First-principles data

formula & system & functional & remark & soft-mode frequency ω$_{s}$ in the a direction [1/cm] & wavenumber of the soft transverse optical phonon polarised along b [1/cm] & soft phonon frequency for polarization along c [1/cm] & soft-mode share of the a-axis lattice permittivity & relative contribution of the soft mode to the lattice dielectric constant along b & soft-mode share of the c-axis lattice permittivity \\
\hline
rutile polymorph of TiO$_{2}$ & (110) film strained 25% of the way to the lattice of RuO2, space group Cmmm, the ideal rutile cell's axes a ≤ b & r2SCAN+rVV10 & this method missed its lab check; functionals disagree on whether it's polar; its symmetry isn't settled; r2SCAN+rVV10 missed a lab check of how strain shifts anatase's soft mode; undoped rutile TiO2 comes out much too soft & 88 & 88 & 57 & 0.59 & 0.59 & 0.61 \\